{"compound": "rhombohedral Ir3 Mn1 O8", "space_group": "R3̄m", "system": "+2% uniaxial strain along [11-20]", "method": "PBEsol+DMFT", "largest lasting moment of a d shell in the paramagnet [μB]": 3.139, "largest instantaneous moment of a d shell [μB]": 3.321}
{"compound": "AgBC4As4", "space_group": "P-43m", "method": "LDA", "volume [Å³ per atom]": 30}
{"compound": "Co3PdNi4", "space_group": "C2/m", "system": "at 2.5 GPa", "method": "PBEsol+DMFT", "largest lasting moment of a d shell in the paramagnet [μB]": 1.248, "largest instantaneous moment of a d shell [μB]": 1.745, "mass enhancement of the quasiparticles": 2.662}
{"compound": "trigonal In1 O4 W1", "space_group": "P3̄m1", "system": "-1% biaxial strain in the (10-10) plane", "method": "r²SCAN", "remark": "doubtful", "hole mass (harmonic mean over directions) [m_e]": 3.203}
{"compound": "orthorhombic Ag1 Co1 Cu1 Ni1", "space_group": "Pmm2", "system": "-0.5% uniaxial strain along [001]", "method": "PBEsol", "magnetic moment [μB per atom]": 0.5}
{"compound": "Rh2Pt2Ni3Al7", "space_group": "P4/mmm", "method": "MACE-MPA-0 (machine-learned potential)", "elastic constant C44 [GPa]": 98.43, "Poisson's ratio (Hill average)": 0.358, "longitudinal speed of sound in a polycrystal [km/s]": 5.535, "transverse speed of sound in a polycrystal [km/s]": 2.604, "elastic Debye temperature [K]": 369.3}
{"compound": "cubic Ba2 Ni1 O6 Re1", "space_group": "Fm3̄m", "system": "on the lattice of Ba2UNiO6", "method": "CHGNet 0.3.0 (machine-learned potential)", "elastic constant C11 [GPa]": 29.62, "elastic constant C12 [GPa]": 112.2, "elastic constant C44 [GPa]": 36.29}
{"compound": "orthorhombic Ni6 Pd2 Sb1 Sn3", "space_group": "Pmm2", "system": "-0.5% uniaxial strain along [001]", "method": "HSE06", "volume [Å³ per atom]": 16}
{"compound": "orthorhombic Hf1 Nb2 Si4 Ti1", "space_group": "Pmmm", "method": "PBEsol", "density of states within about 0.2 eV of the Fermi level [states/eV per atom]": 0.534}
{"compound": "hexagonal Ge1 Sn1", "space_group": "P6₃/mmc", "method": "r²SCAN", "density of states within about 0.2 eV of the Fermi level [states/eV per atom]": 0.501, "mean Fermi velocity [10⁵ m/s]": 10.13}
{"compound": "rhombohedral Al6 As3 Ga1 Sb4", "space_group": "R3m", "system": "+3% biaxial strain in the (0001) plane", "method": "HSE06", "volume [Å³ per atom]": 28}
{"compound": "rhombohedral C3 Nb3 Ti1", "space_group": "R3m", "method": "r²SCAN", "formation energy [eV per atom]": -0.7}
{"compound": "monoclinic Au6 Mn1 Ta1", "space_group": "C2/m", "method": "HSE06", "magnetic moment [μB per atom]": 0.6}
{"compound": "tetragonal Ge2 Nb1", "space_group": "I4/mmm", "system": "+1.5% biaxial strain in the (001) plane", "method": "r²SCAN", "volume [Å³ per atom]": 17}
{"compound": "hexagonal Cr1 S1", "space_group": "P6₃/mmc", "system": "+2.4% biaxial strain in the (0001) plane", "method": "PBEsol", "strain normal to the (0001) plane [%]": -1.812}
{"compound": "CoCuO4", "space_group": "I41md", "system": "on the lattice of IrCuO4", "method": "HSE06", "largest spin moment on one atom [μB]": 1.060}